Within LDA (VWN), SrTiSn2Si2 (space group Amm2) is found to have an electronic DOS in a window of about ±0.2 eV centered on the Fermi energy of 0.708 states/eV per atom.

Within GGA-PBE, C6Cd (space group P6/mmm, #191) (at 6 gigapascals) is found to have a mass per unit volume of 3.334 g/cm3, an average nearest-neighbor distance ⟨dNN⟩ of 1.677 Å, a shortest bond length from C to its first coordination sphere of 1.411 Å, a longest C–X distance (X = first-shell neighbor) of 1.414 Å and a ΔV/V0 of -30.44 %.